Computed values

Task: estimate the OFR2 result for a film with its surfaces parallel to the (001) planes of strontium gold germanide Sr₃Au₂Ge₂ (about 14 Å thick (on the ordered crystal's own axes), with Ba for the outermost Sr).
Answer: workfunction 2.44 eV

Q: What does PBEsol give for the (100) surface of BaAl2Sn2 in I4/mmm (9.3 Å film)?
A: The workfunction is 3.92 eV.

Q: What does r²SCAN+SOC give for a (001) slab of Ta-Mo compound Ta₅Mo₂ in C2/m, no. 12 (7.2 Å film)?
A: The workfunction is 3.74 eV.

Q: What does r²SCAN give for the (10-11) surface of Ir2Cu3 in R-3m (4.6 Å film)?
A: The workfunction is 4.94 eV.

Q: What does r²SCAN+rVV10 give for a (101) slab of hafnium iron silicide Hf₄FeSi in P4/mcc, no. 124 (8.2 Å film)?
A: The workfunction is 3.93 eV.

Q: What does rev-vdW-DF2 give for a (112̄0) slab of ordered Hf₀.₅Ti₀.₅N in P6₃/mmc, no. 194 (7.7 Å film)?
A: The workfunction is 3.72 eV.

Q: What does PBEsol give for the (010) surface of NbP2 in C2/m (8.1 Å film) (remark: doubtful)?
A: The workfunction is 4.49 eV.

Task: estimate the PBEsol result for a film with its surfaces parallel to the (110) planes of strontium palladium germanide Sr₃Pd₂Ge₄ (about 8 Å thick (on the ordered crystal's own axes)).
Answer: workfunction 3.46 eV

Q: What does PBEsol+SOC give for the (0001) surface of MnIr2Al4 in R-3m (20.1 Å film)?
A: The workfunction is 4.18 eV.

Task: estimate the TASK result for the (10-10) surface of Zr3CuAl3Si2 in P-62m (5.8 Å film).
Answer: workfunction 3.04 eV

Q: What does r²SCAN+SOC give for a (112̄0) slab of platinum boride PtB in P3̄m1, no. 164 (9.2 Å film)?
A: The workfunction is 5.17 eV.

Task: estimate the LDA result for a (112̄0) slab of titanium copper gallium nitride Ti₄CuGaN₂ in P6̄m2, no. 187 (7.4 Å film).
Answer: workfunction 3.26 eV

Q: What does PBEsol give for a (100) slab of Ti-Ta-W compound Ti₃TaW₄ in Cmm2, no. 35 (6.3 Å film)?
A: The workfunction is 3.94 eV.

Q: What does HSE06 give for a (100) slab of tantalum germanide Ta₃Ge₂ in P4/mbm, no. 127 (6.8 Å film)?
A: The workfunction is 4.48 eV.

Task: estimate the PBEsol result for a (110) slab of Pd-Au-Sn compound Pd₂AuSn₄ in C2/m, no. 12 (3.7 Å film).
Answer: workfunction 4.41 eV

Task: estimate the HSE06 result for a (101) slab of yttrium antimonide Y₂Sb in P4/nmm, no. 129 (11.7 Å film).
Answer: workfunction 2.81 eV

Task: estimate the BEEF-vdW result for a (110) slab of Ba-Hg compound BaHg₂ in Imma, no. 74 (8.6 Å film).
Answer: workfunction 3.09 eV

Task: estimate the MS1 result for a (100) slab of Ti-Mo compound Ti₄Mo in I4/m, no. 87 (10.7 Å film).
Answer: workfunction 3.70 eV

Task: estimate the r²SCAN+SOC result for the (100) surface of SrRuPF in P4/nmm (8.0 Å film).
Answer: workfunction 3.51 eV

Task: estimate the v2-sregTM result for a (101̄0) slab of molybdenum platinum carbide Mo₂PtC in P3̄m1, no. 164 (10.0 Å film).
Answer: workfunction 4.24 eV

Q: What does MS-B86bl give for the (100) surface of Nb5Fe in Cmmm (4.5 Å film)?
A: The workfunction is 4.16 eV.

Task: estimate the PBEsol result for a (100) slab of W-Ag compound W₅Ag₃ in Immm, no. 71 (6.7 Å film) (remark: doubtful: the cells may differ in a second way, such as a distortion that only some of them made, so their differences needn't come from the stated change).
Answer: workfunction 4.50 eV

Q: What does HSE06 give for a (010) slab of La-Rh-Sn compound La₂RhSn₄ in Amm2, no. 38 (9.2 Å film)?
A: The workfunction is 3.48 eV.

Task: estimate the r²SCAN result for a (110) slab of titanium molybdenum carbide TiMoC in I4₁md, no. 109 (7.5 Å film).
Answer: workfunction 3.49 eV

Q: What does WC give for a (101̄0) slab of stage-1 LiC₆ (11.2 Å film)?
A: The workfunction is 5.47 eV.

Q: What does HSEsol give for a (111) film of Ir6Al2B (about 9 Å thick (on the ordered crystal's own axes), with In for the outermost Al)?
A: The workfunction is 5.22 eV.

Task: estimate the vdW-DF2 result for the (100) surface of RhCo2Ni in I4/mmm (3.6 Å film).
Answer: workfunction 5.12 eV

Task: estimate the HSE06 result for the (101) surface of Ca4PtAu in P4/mmm (16.2 Å film).
Answer: workfunction 2.72 eV

Task: estimate the rev-vdW-DF2 result for a (001) slab of B19 VPt in Pmma, no. 51 (14.2 Å film).
Answer: workfunction 5.27 eV

Q: What does PBEsol give for a (100) slab of Ti-Mo-Ga compound Ti₃MoGa₂ in Cmmm, no. 65 (6.4 Å film)?
A: The workfunction is 4.58 eV.

Q: What does PBEsol give for a film with its surfaces parallel to the (101) planes of Ca-La compound Ca₃La₄ (about 11 Å thick ({771} on the underlying cubic axes))?
A: The workfunction is 2.90 eV.

Task: estimate the rev-vdW-DF2 result for a (010) slab of barium tin telluride BaSn₅Te₆ in C2/m, no. 12 (6.8 Å film).
Answer: workfunction 4.72 eV